Calculated properties

| Compound | Space group | Theory | Remark | RPBE electric double-layer capacitance [μF/cm²] | DFT-RPBE potential of zero charge (pzc) [V] |
|---|---|---|---|---|---|
| Au | Fm-3m | RPBE | on (111) | 13.3 | 0.29 |
| Sn$_7$In$_6$ | #166 | RPBE | on (0001) | 17.9 | -1.05 |
| Ag$_{19}$Cu$_{21}$ | #1 | RPBE | on (001) | 18.4 | -0.36 |
| Al$_3$Ru$_4$Ti | #139 | RPBE | on (114) | 20.9 | -0.48 |
| Pd$_6$B | #15 | RPBE | on (001) | 15.8 | 0.14 |
| Mn2Pd3 | I4/mmm | RPBE | on (001) | 15.2 | -0.22 |
| Sn$_4$Au$_2$Pt | #12 | RPBE | on (20−1) | 16.1 | -0.63 |
| BiTl | #11 | RPBE | on (001) | 15.0 | -1.19 |